DFT-r2SCAN run on Sr2DySbO6 (space group P21/c) finished: elastic constant (C11) = 241 GPa, elastic constant (C12) = 116 GPa, elastic constant (C13) = 89.5 GPa, elastic constant (C22) = 242 GPa, elastic constant (C23) = 79.5 GPa, elastic constant (C33) = 273 GPa
DFT-r2SCAN run on Pd-Au compound PdAu3 (space group Pmmn) finished: nearest neighbours (Au–Au) = 2.83 Å, nearest neighbours (Pd–Au) = 2.85 Å
r2SCAN shifted to the HSE06 gap run on Tl2CuPu3O12 (thallium copper plutonium oxide) (space group C2/m) finished: theoretical onset above band gap = 0.00 eV, onset of direct absorption at 10 per μm = 2.79 eV, direct absorption at 589 nm = 0.00 per μm, efficiency of an ideal solar cell 0.5 μm thick by direct absorption = 15.0 %
DFT-r2SCAN run on ThOTe (space group P4/nmm) finished: electrons per atom (filled shells, Th 6d) = 1.8, band centre from the valence band top (filled shells, Th 6d) = -4.05 eV, electrons per atom (filled shells, Th 5f) = 0.6, band centre from the valence band top (filled shells, Th 5f) = -2.88 eV, electrons per atom (filled shells, O 2p) = 4.7, band centre from the valence band top (filled shells, O 2p) = -5.02 eV